Computed values

Crystal & Functional & Result \\
\hline
Pd3Sn(100) [Pm-3m] deposited on Ta3N5(001) [Cmcm] & r2SCAN+rVV10 & smallest cross-interface atomic separation 2.09 Å; interface dipole 0.87 eV \\
PtCoO2(0001) [R-3m] deposited on BaTiSi3O9(11-20) [P-6c2] & r2SCAN+rVV10 & smallest cross-interface atomic separation 1.97 Å \\